r²SCAN gives orthorhombic yttrium germanide (Y3Ge7) (Cmmm) a density of 6.22 g/cm³, an energy above competing phases of 89 meV/atom, a cohesive energy of 4.48 eV/atom and a states at Fermi level of 0.29 per eV per atom. r²SCAN+rVV10 predicts that rhombohedral MgAlON (R3m) has a density of 3.06 g/cm³, an energy above competing phases of 122 meV/atom and a cohesive energy of 5.54 eV/atom. r²SCAN gives triclinic Y-Mg compound Y13Mg2 (P-1) a density of 4.16 g/cm³, an energy above competing phases of 57 meV/atom, a cohesive energy of 3.79 eV/atom and a states at Fermi level of 0.82 per eV per atom. r²SCAN gives hexagonal rubidium zinc phosphide (RbZnP) (P63/mmc) a density of 3.85 g/cm³, an energy above competing phases of -91 meV/atom and a cohesive energy of 2.42 eV/atom. r²SCAN+rVV10 gives hexagonal lanthanum bismuth telluride (La10Bi3Te3) (P-62m) a density of 7.55 g/cm³, an energy above competing phases of 36 meV/atom, a cohesive energy of 4.77 eV/atom and a states at Fermi level of 0.69 per eV per atom. r²SCAN gives YPd2In (Fm-3m) a density of 8.99 g/cm³, an energy above competing phases of 10 meV/atom, a cohesive energy of 4.55 eV/atom and a states at Fermi level of 0.48 per eV per atom. r²SCAN predicts that GaAlAsP (R3m) has a density of 3.90 g/cm³, an energy above competing phases of 32 meV/atom and a cohesive energy of 3.74 eV/atom. r²SCAN gives monoclinic ytterbium hafnium germanide (YbHf15Ge16) (Cm) (no spin) a density of 11.35 g/cm³, a cohesive energy of 5.67 eV/atom and a states at Fermi level of 0.339 per eV per atom. r²SCAN gives orthorhombic potassium gallium telluride (KGaTe2) (Fdd2) a density of 4.12 g/cm³ and a cohesive energy of 2.87 eV/atom. r²SCAN gives triclinic Mg16Sn16(CN2)N30 (P1) (no spin) a density of 5.00 g/cm³, a cohesive energy of 4.11 eV/atom and a states at Fermi level of 0.029 per eV per atom. DFT-LDA gives Ac4GeTe3 (Cmmm) a density of 8.11 g/cm³, an energy above competing phases of 4 meV/atom and a states at Fermi level of 0.40 per eV per atom. r²SCAN+rVV10 gives orthorhombic ZrSBr (Pmmn) a density of 4.64 g/cm³, an energy above competing phases of -1 meV/atom, a cohesive energy of 5.28 eV/atom and a states at Fermi level of 0.36 per eV per atom. r²SCAN+rVV10 gives monoclinic mercury zinc selenide (HgZn2Se3) (Cc) a density of 6.44 g/cm³, an energy above competing phases of 15 meV/atom and a cohesive energy of 2.64 eV/atom. r²SCAN predicts that tetragonal Ti-Mo compound TiMo8 (I4/mmm) has a density of 9.62 g/cm³, an energy above competing phases of -1 meV/atom, a cohesive energy of 5.61 eV/atom and a states at Fermi level of 0.49 per eV per atom. r²SCAN+rVV10 predicts that Ta24B6OTe47 (Pm) (no spin) has a density of 8.50 g/cm³, a cohesive energy of 5.11 eV/atom and a states at Fermi level of 0.245 per eV per atom. r²SCAN predicts that CaCo2Ge2 (I4/mmm) has a density of 6.29 g/cm³, an energy above competing phases of -54 meV/atom, a cohesive energy of 4.26 eV/atom and a states at Fermi level of 0.35 per eV per atom. r²SCAN predicts that orthorhombic Hf-Zn compound Hf3Zn11 (Immm) has a density of 9.61 g/cm³, an energy above competing phases of 14 meV/atom, a cohesive energy of 2.73 eV/atom and a states at Fermi level of 0.41 per eV per atom. r²SCAN gives trigonal Ag18RuN6Se5O18 (P3) a density of 6.53 g/cm³, an energy above competing phases of 338 meV/atom and a cohesive energy of 3.23 eV/atom. r²SCAN+rVV10 gives Ba3Ti2O7 (I4/mmm) a density of 6.08 g/cm³, an energy above competing phases of -1 meV/atom and a cohesive energy of 6.45 eV/atom. r²SCAN+rVV10 predicts that orthorhombic Ag2SiSe3 (Cmc21) has a density of 5.50 g/cm³, an energy above competing phases of 40 meV/atom and a cohesive energy of 3.50 eV/atom. r²SCAN gives HgAsO3 (P-31m) a density of 6.84 g/cm³, an energy above competing phases of -24 meV/atom and a cohesive energy of 3.43 eV/atom. r²SCAN predicts that CoAl6 (Cmcm) has a density of 3.57 g/cm³, an energy above competing phases of 59 meV/atom, a cohesive energy of 3.92 eV/atom and a states at Fermi level of 0.42 per eV per atom. r²SCAN+rVV10 gives Sc5Ge3 (P63/mcm) a density of 4.61 g/cm³, a cohesive energy of 5.10 eV/atom and a states at Fermi level of 0.54 per eV per atom. r²SCAN predicts that tetragonal zirconium copper germanide (Zr4CuGe) (I422) has a density of 7.06 g/cm³, an energy above competing phases of 28 meV/atom, a cohesive energy of 5.53 eV/atom and a states at Fermi level of 1.22 per eV per atom.